Q: What does SCAN+rVV10 give for Zn replacing In in cubic La₆In₂CO (space group Fm3̄m, no. 225) (1 in 8)?
A: The density of states within about 0.4 eV of the Fermi level is 0.559 states/eV per atom.

Task: estimate the r²SCAN+SOC result for a neutral Nb antisite on the Zn site in tetragonal NbPd₆Zn (space group P4/mmm, no. 123) (32-atom cell).
Answer: density of states within about 0.4 eV of the Fermi level 0.319 states/eV per atom

Q: What does HSE06 give for the neutral O interstitial in cubic ordered Sn₀.₅Ge₂Si₀.₅N₄ (space group F4̄3m, no. 216) (28-atom cell, from the pure elements) (remark: doubtful: it includes the strain energy of another functional's geometry)?
A: The formation energy is 0.6 eV.

Task: estimate the WC result for rhombohedral ordered Hf₀.₇₅Zr₀.₂₅SeH₂ (space group R3m, no. 160).
Answer: volume 12 Å³ per atom

Q: What does MACE-MPA-0 (machine-learned potential) give for monoclinic SrTcO₃ (space group C2/m, no. 12)?
A: The formation energy is -2.2 eV per atom.

Q: What does PBEsol give for Li replacing Pd (next to 10 Pd and 2 Sn) in rhombohedral Pd₅Sn (space group R32, no. 155) (1 in 20)?
A: The substitution energy is -0.6 eV.

Task: estimate the r²SCAN+rVV10 result for MnFe2PtNi12 (space group I4/mmm).
Answer: density of states within about 0.4 eV of the Fermi level 0.721 states/eV per atom, spin polarisation near the Fermi level -57.77 % and largest spin moment on one atom 3.779 μB

Task: estimate the LAK result for a neutral missing B atom in tetragonal Al₂BAs₃ (space group I4̄m2, no. 119) (30-atom cell, from the pure elements) (remark: doubtful: it includes the strain energy of another functional's geometry).
Answer: formation energy 1.7 eV

Q: What does r2SCAN give for tetragonal Hf₃S (space group I4̄, no. 82)?
A: The formation energy is -0.8 eV per atom.

Q: What does PBEsol give for tetragonal Zn₂SiSe₄ (space group I4̄2d, no. 122)?
A: The formation energy is -0.4 eV per atom.

Q: What does r²SCANh give for monoclinic SrBi₂O₄ (space group C2/m, no. 12)?
A: The calculated band gap is 3.7 eV.

Task: estimate the HSE06 result for a neutral Zn vacancy (site 1 of 2) in a sheet of Zn2In2S5 (36-atom cell) (remark: doubtful).
Answer: work function 6.1 eV